{"compound": "gas-phase formation of PtCl2(CO)2 and CH4 from Pt(CH3)Cl(CO)2 and HCl by protonolysis", "method": "ωB97M-V//ωB97X-D3(BJ)", "Eckart tunnelling factor κ at 100 °C for the highest TS": 1.5, "Eckart tunnelling factor κ at 200 °C for the highest TS": 1.3, "Eckart tunnelling factor κ at 300 °C for the highest TS": 1.2, "Eckart tunnelling factor κ at 400 °C for the highest TS": 1.1}
{"compound": "TaN (tantalum nitride)", "space_group": "P-62m", "system": "Fe diffusion via vacancies, substitutional on the Ta site, paired with V_Ta", "method": "optB86b-vdW on r²SCAN geometries", "remark": "not checked against measurements; may not be converged with the cell's size", "binding energy of the solute–vacancy pair (positive values mean binding) [eV]": -0.23}
{"compound": "intermediate of the gas-phase oxidative addition Rh(EtCp) + PH3 → RhH(EtCp)(PH2)", "system": "triplet state, old and new bonds both present", "method": "ωB97M-V//ωB97X-D3(BJ)", "remark": "not checked against measurements", "enthalpy minus the summed enthalpies of the isolated reactants, all at 298 K [kJ/mol]": -101.1}
{"compound": "TiSi2 (titanium silicide)", "space_group": "Fddd", "system": "interstitial S, another low-energy configuration, substitutional S on the Si sublattice with the ejected Si left off-lattice, S with 5 Ti and 7 Si neighbors and 0.06 Å from the closest Si site of the perfect crystal", "method": "DFT (r2SCAN)", "remark": "not checked against measurements; the lowest interstitial has a host atom off its site, which may take a high barrier to reach", "ZPE-uncorrected site energy measured from the r2SCAN-preferred sulfur site (coordination of 5 Ti and 4 Si, host silicon displaced off the lattice sites) [eV]": 0.08}
{"compound": "amorphous InGaO_x (In/Ga = 2/1)", "system": "In atom (bonded to 5 O; 3.11 Å from the defect) at interstitial H (charge +1; as a hydroxyl; nearest metals In at 2.5 Å, In at 2.6 Å, In at 2.8 Å, Ga at 2.8 Å and In at 3.1 Å)", "method": "DFT (r2SCAN)", "remark": "such values missed their lab check, which had only other elements; a learned potential made the glass", "indium-115 quadrupolar coupling C_Q [MHz]": -323, "electric-field-gradient (EFG) asymmetry η": 0.79}
{"compound": "H_i close to the Si(001)–Al2O3 boundary", "system": "7.9 Å deep on the Si side of interface 2, lower Si(001)/Al2O3, 2 Si bonds at q = +1, 1 Si bonds at q = -1", "method": "DFT (r2SCAN)", "remark": "one site in one model; its depth differs with its charge; the same calculation in HSE06 missed its lab check", "effective correlation energy U (negative for negative-U behavior), charge state 0 [eV]": -0.03}
{"compound": "MgO", "space_group": "Fm-3m", "system": "Al on Mg's site next to a vacancy of Mg, charge +1, spin 1, about C2v symmetry, nucleus: Mg with 6 O at 2.01 to 2.23 Å, 2.23 Å from the atom with the most spin, mean of 2 alike", "method": "DD-PBE0 on HSE06 geometries", "e²qQ/h for ²⁵Mg [MHz]": 7.11, "N↑ − N↓ in the atom's Voronoi cell [electrons]": 0.010}
{"compound": "clean AlAs (110)", "system": "band of the skeletal bend at C bonded to As and three C (mixed with the rock of CH3 bonded to C; the lower in wavenumber of 2 such; 2 modes per cell) at the reacting site after the step AsH2C(CH3)3(g) → AsHC(CH3)3* + H* (at two bonded surface atoms (bare Al and bare As)), A_cell = 1.4 nm²", "method": "rev-vdW-DF2", "remark": "not checked against measurements; the product may have lower forms", "surface-normal component of the infrared intensity per cell [km/mol]": 0.1}
{"compound": "the reaction AlH(EtCp)* → Al(EtCp)* + H* on Al-terminated Ni2Al3(10-11)", "method": "r²SCAN+rVV10//rev-vdW-DF2", "remark": "this method puts whole depositions too far uphill", "reaction energy E_rxn, non-interacting separate adsorbates [eV]": -0.22}
{"compound": "post-reaction complex of the ligand exchange MoF5 + BCl3 → MoClF4 + BCl2F in the gas phase", "system": "S = 1/2", "method": "r²SCAN-D4//ωB97X-D3(BJ)", "remark": "not checked against measurements", "enthalpy minus the summed enthalpies of the isolated reactants, all at 298 K [kJ/mol]": -74.4}
{"compound": "amorphous Ga-Zn oxide (Ga:Zn = 2:1)", "system": "Ga atom (bonded to 4 O; 3.52 Å from the defect) at interstitial H (charge -1; as H on metal; nearest metals Ga at 1.6 Å, Ga at 2.5 Å, Zn at 2.6 Å, Ga at 2.9 Å and Ga at 3.1 Å)", "method": "DFT (r2SCAN)", "remark": "such values missed their lab check; a learned potential made the glass; usually not the lowest form at this charge", "⁷¹Ga quadrupole coupling C_Q (eQV_zz/h) [MHz]": -18.6, "electric-field-gradient (EFG) asymmetry η": 0.77}
{"compound": "zinc-blende InP", "space_group": "F-43m", "system": "Bi on In's site, net spin 1 μB at charge +1 and 0 μB at charge 0", "method": "HISS", "remark": "this method missed its lab check", "(0/+1) charge transition level above the VBM [eV]": 0.95, "(0/+1) charge transition level below the CBM [eV]": 0.78}
{"compound": "a bilayer of MoSSe (S-Mo-Se from the bottom) on MoSSe (Se-Mo-S from the bottom) in AbA BcB stacking", "system": "at +4% biaxial strain, sites lettered from the bottom, anions in capitals", "method": "rev-vdW-DF2", "remark": "not checked against measurements", "VBM relative to the vacuum level above [eV]": -4.749, "vacuum-aligned CBM (top-side vacuum reference) [eV]": -4.525}
{"compound": "amorphous InZnO_x (In/Zn = 1/2)", "system": "In atom (neighbours O at 2.15, 2.18, 2.21, 2.24, 2.28 and 2.28 Å; nearest metal Zn at 3.00 Å), no defects, quench #5", "method": "LAK ΔSCF on r²SCAN geometries", "remark": "not checked against measurements; a learned potential made the glass", "EB(In 3d) − ⟨EB(In 3d, defect-free film)⟩ [eV]": 0.02}
{"compound": "bimolecular gas-phase exchange Sn(CH3)4 + BH3 → SnH(CH3)3 + BH2CH3", "method": "PBE0-D3(BJ)//ωB97X-D3(BJ)", "remark": "not checked against measurements", "ΔH of reaction at 298 K [kJ/mol]": -35.0}
{"compound": "H_i near the interface of Al0.25Ga0.75As grown pseudomorphically on GaAs(001)", "system": "0.1 Å from interface 1 toward the GaAs bulk, bonded to 1 As and 1 Ga when q = +1, to 1 Ga when q = -1", "method": "hybrid DFT (HSE06)", "remark": "one site in one model; shallow levels aren't counted", "stable charge state q at EF = EV (GaAs) [e]": 1, "stable charge q at the GaAs conduction-band edge Fermi level position [e]": -1}
{"compound": "AlN(10-10) with one NH2 on each top Al and one H on each top N, with adsorbed SiH2Cl2", "system": "non-dissociative adsorption, θ = 1.08 nm⁻²", "method": "HSE06-D3//r²SCAN+rVV10", "remark": "not checked against measurements; partly dissociated, with a bond stretched by over 18%", "adsorption energy, defined as E(adsorbate/surface) − E(surface) − E(free adsorbate) [eV]": -1.29}
{"compound": "β-Si3N4(0001) with 6.0 NH2/nm² and 6.0 NH/nm²", "system": "band of the scissor of NH2 bonded to Si (mixed with the scissor of NH2 bonded to Hf; 3 modes per cell) at the reacting site before the step N-H* + N-Hf(NH2)3* → (N)2Hf(NH2)2* + NH3 (earlier: HfCl4 binds at N-H and loses Cl as HCl, then NH3 replaces the grafted group's Cl with NH2, releasing HCl (three times)), A_cell = 1.5 nm²", "method": "rev-vdW-DF2", "remark": "such values missed their lab check in r2SCAN+rVV10", "intensity-weighted harmonic frequency ΣI_iω_i/ΣI_i [cm^-1]": 1532}
{"compound": "zinc-blende GaP", "system": "native Ga interstitial, spin magnetic moments of 0 and 1 μB in charge states +1 and 0, respectively", "method": "hybrid DFT (HSE06)", "remark": "one charge is never the lowest (negative U); other motions may carry the capture; one vibration describes it poorly; from an extrapolated curve; such barriers missed their lab check, and real ones can be far lower", "Marcus barrier height for hole trapping at the defect with charge 0 [eV]": 0.47}
{"compound": "bare Au(111)", "system": "ordered monolayer of the amine C18H39N (R-NH2 → RNH2*, R = octadecyl)", "method": "optB88-vdW on rev-vdW-DF2 geometries", "remark": "not checked against measurements; without the herringbone reconstruction; a small difference, which magnifies errors; at one density or more, not every molecule is bonded to the surface", "incremental reaction energy per added molecule (3.92 → 4.58 nm⁻², negative if exothermic) [eV]": -2.1, "incremental reaction energy per added molecule (4.58 → 5.49 nm⁻², negative if exothermic) [eV]": -3.5}
{"compound": "aqueous cleavage of the Zn-O bond of Zn(OH)(H2O)2-OZn(OH)(H2O)2 (a cluster model of an oxide of In, Ga, Zn or Sn, such as IGZO or ITO) by HO2⁻ (keeping its O-O bond)", "system": "3 additional explicit water molecules, 1 M etchant, pathway in which the metal first binds the incoming group", "method": "r²SCAN-D4/SMD//B3LYP-D4", "remark": "this method missed its lab check; includes the metal's uptake of water; the metal may hold too few waters; forms with a further bridge, which can be much lower, were left out", "reactant-complex free energy at 25 °C, referenced to the free reactants [kJ/mol]": -42.3}
{"compound": "aqueous conversion of [Zr(C5H7O2)2(H2O)4]²⁺ (square antiprismatic, singlet, ligand bound by 4 carbonyl O) to [Zr(C5H7O2)2(H2O)3]²⁺ (capped trigonal prismatic, singlet, ligand bound by 4 carbonyl O)", "system": "balanced by liquid water; ligand, in any protonation state: acetylacetonate", "method": "LC-ωPBE-D3(BJ)/SMD//B3LYP-D4 with no outer waters", "remark": "not checked against measurements", "standard Gibbs energy change (ΔG°, 25 °C) [kJ/mol]": 6.7}
{"compound": "HfC", "space_group": "Fm-3m", "system": "Sn migration by the vacancy mechanism, on Hf's site, paired with a vacancy of Hf", "method": "DFT (r2SCAN)", "net Bader charge of the Sn atom in the transition state [e]": 1.18, "transition-state tin magnetic moment [μB]": 0, "relaxation volume ΔV_rel at the transition state [Å^3]": 7.4, "nearest tin-carbon distance at the transition state [Å]": 2.20}
{"compound": "Ti diffusion along the Σ19 (331)[1-10] symmetric tilt grain boundary in fcc Al", "method": "DFT (r2SCAN)", "remark": "this method missed its lab check", "Ti–V pair migration energy along [1-10] (Al sites) [eV]": 1.18, "Ti–V pair migration energy along [11-6] (Al sites) [eV]": 1.49, "Em of the Ti interstitial/interstitialcy along [1-10] [eV]": 0.96, "Em of the Ti interstitial/interstitialcy along [11-6] [eV]": 1.34}
{"compound": "h-BN", "space_group": "P63/mmc", "system": "Be on B's site next to C on N's site, at the measured lattice, charge 0, spin 1, about C2v symmetry, nucleus: B with 2 N at 1.42 to 1.44 Å and 1 C at 1.50 Å, 1.5 Å from the atom with the most spin, mean of 2 alike", "method": "hybrid DFT (HSE06)", "remark": "the ground state is unsure; in a test radical the isotropic part was over 25% off the all-electron value", "smallest-magnitude principal value of the ¹¹B hyperfine tensor [MHz]": -2.70, "intermediate-magnitude principal value of A(¹¹B) [MHz]": -12.7, "¹¹B principal hyperfine component Azz (largest in magnitude) [MHz]": -13.7, "core-polarization contribution to the ¹¹B isotropic hyperfine coupling constant [MHz]": -0.80}
{"compound": "substitutional P on the Ru site in amorphous Ru70Ta30", "system": "site average", "method": "RPBE on r²SCAN geometries", "remark": "the same calculation in r2SCAN missed its lab check; a learned potential made the glass; sites were chosen for an easy hop of the host's atom", "difference in vacancy-mediated diffusion activation energy from Ru self-diffusion, taken as barrier difference less vacancy binding energy [eV]": -0.27}
{"compound": "the gas-phase ligand exchange HfH2Cl2 + SiH4 → HfH3Cl + SiH3Cl", "method": "transition-state theory with Eckart tunneling on r²SCAN-D4//ωB97X-D3(BJ)", "remark": "not checked against measurements", "log10 rate constant (cm3 molecule-1 s-1, 100 °C, high-P limit)": -28.5, "log10 rate constant (cm3 molecule-1 s-1, 200 °C, high-P limit)": -25.1, "log10 rate constant (cm3 molecule-1 s-1, 300 °C, high-P limit)": -23.0, "log10 rate constant (cm3 molecule-1 s-1, 400 °C, high-P limit)": -21.6}
{"compound": "Zn2SnO4", "space_group": "P4122", "system": "Mo on Zn's site, on the 4a site with 6 O neighbours at a mean 2.13 Å", "method": "DD-RSH-CAM", "remark": "a lower state may be missing", "E_ZPL (electron capture, initial charge +3) [eV]": 2.56, "relaxation energy for electron capture in charge state +3 [eV]": 1.11, "average phonon energy ⟨ħω⟩ for electron trapping at a defect of charge +3 [meV]": 80, "lower bound on the Huang–Rhys factor S for electron capture in charge state +3": 13.8, "classical barrier for nonradiative electron capture in the +3 charge state [eV]": 0.48, "peak emission energy Eem for electron capture at charge +3 (if radiative) [eV]": 1.45}
{"compound": "zinc-blende SiC", "system": "C-on-Si antisite defect complexed with a C-on-Si antisite defect, 3C polytype, charge +1, Cs symmetry, local vibrational mode: the 2nd highest of 5", "method": "HSE06 at r²SCAN's lattice", "remark": "may lie within the host's longitudinal optical band", "harmonic vibrational frequency [cm^-1]": 1019}
{"compound": "Al7BN8", "space_group": "Cm", "system": "Sc at the Al position, ordered-alloy cell, site 4b, N coordination number 4, mean interatomic distance to these N atoms 1.90 Å", "method": "DD-RSH-CAM", "remark": "this charge state isn't settled", "shortest Sc–N bond length, q = +4 [Å]": 1.99, "distance of the Sc atom from the lattice site, charge +4 [Å]": 1.10, "shortest Sc–N bond length, q = +3 [Å]": 1.98, "distance of the Sc atom from the lattice site, charge +3 [Å]": 0.94}
{"compound": "SiH2Cl adsorbed on F-precovered (14.8 nm⁻²) Si-terminated Mo3Si(110)", "system": "lateral cell area: 1.35 nm²", "method": "rev-vdW-DF2", "remark": "the surface itself rearranges; the layer rearranges into a lower form than its reference; the layer has a lower arrangement that the search missed; may include a further rebuilding of the surface", "d(Si_ads–Mo_surf), shortest [Å]": 2.55, "d_min(Si_ads-Si_surf) [Å]": 2.89, "d(H_ads–Mo_surf), shortest [Å]": 1.89, "maximum Si–H bond distance in the adsorbate [Å]": 1.63, "internal Si-Cl bond length of the adsorbate [Å]": 2.07}
{"compound": "HfZrO4 (hafnium zirconium oxide)", "space_group": "Pc", "system": "Al at the Hf position complexed with Ta at the Hf position, polar orthorhombic phase, alternating Hf/Zr (001) layers, charge state +1, S = 1/2, approximately C1 symmetry", "method": "DD-PBE0 on HSE06 geometries", "spin population summed over all Al atoms [electrons]": -0.01, "spin population summed over all Hf atoms [electrons]": -0.01, "spin population summed over all O atoms [electrons]": 1.03, "spin population summed over all Ta atoms [electrons]": 0.00, "spin population summed over all Zr atoms [electrons]": -0.01}